Simulation summary

r2SCAN with HSE06 band edges run on BaSi7N10 (Pc), P on Si's site, site 2a at 0.42 0.03 0.34, in the growth that favours it most finished: defect formation energy at mid-gap = 0.69 eV
r2SCAN+rVV10 run on Ba2IrSnN (P4/mmm), 193Ir Mössbauer spectrum finished: nuclear quadrupole splitting of Ir = -9.68 mm/s, principal component of the electric field gradient at the iridium site = -62.8 ×10²¹ V/m², EFG asymmetry (Ir) = 0.00
r2SCAN + spin-orbit coupling run on trigonal MgFeTeO6 (P312, #149) finished: Fe orbital moment for magnetization along [1 0 0.84] = 0.001 μ_B, Fe orbital moment for magnetization along [−0.69 0 1] = 0.016 μ_B
r2SCAN + spin-orbit coupling run on trigonal MgZn4Se5 (P3m1, #156), p-type transport finished: peak thermoelectric power factor per relaxation time at 600 K for a thermopower magnitude of 100 μV/K or more = 9.8 ×10¹⁰ W/(m K² s)
DFT (r2SCAN) run on monoclinic Pd4AuSb (C2/m, #12) finished: principal component of the electric field gradient at the gold site = 15.9 ×10²¹ V/m², EFG asymmetry (Au) = 0.44, absolute value of the nuclear quadrupole coupling constant of gold = 210 MHz, position of the highest-frequency peak in the gold NQR spectrum = 108 MHz
hybrid DFT (HSE06) run on monoclinic Cs3LiU2Te6 (C2/m, #12) finished: computed minimum direct energy gap = 1.51 eV
r2SCAN shifted to the HSE06 gap run on monoclinic Na2PdF5 (C2/m, #12) finished: Abbe number = 3.6
DFT (r2SCAN) run on Ca2Ag3Au2 (C2/m), 197Au Mössbauer spectrum finished: nuclear quadrupole splitting of Au = -2.80 mm/s, principal component of the electric field gradient at the gold site = -23.8 ×10²¹ V/m², EFG asymmetry (Au) = 0.83
DFT (r2SCAN) run on tetragonal LaOs2Si2 (I4/mmm, #139) finished: absolute value of the nuclear quadrupole coupling constant of osmium = 420 MHz, position of the highest-frequency peak in the osmium NQR spectrum = 210 MHz
hybrid DFT (HSE06) run on monoclinic CsCaFe2Cl8 (C2/m, #12) finished: maximum absolute local magnetic moment on Fe (atomic-sphere integration) = 4.07 μ_B, maximum absolute local magnetic moment on Cl (atomic-sphere integration) = 0.19 μ_B
DFT (r2SCAN) run on tetragonal Sr2Sc2Bi2S (I4/mmm, #139) finished: TMF = 198 K, ΘCW = 198 K, spin wave stiffness D = 642 meV Å², exchange stiffness = 1.7 pJ/m
DFT (r2SCAN) run on monoclinic Mg4IrGe (C2/c, #15) finished: principal component of the electric field gradient at the iridium site = -45.4 ×10²¹ V/m², EFG asymmetry (Ir) = 0.09, absolute value of the nuclear quadrupole coupling constant of iridium = 896 MHz, position of the highest-frequency peak in the iridium NQR spectrum = 448 MHz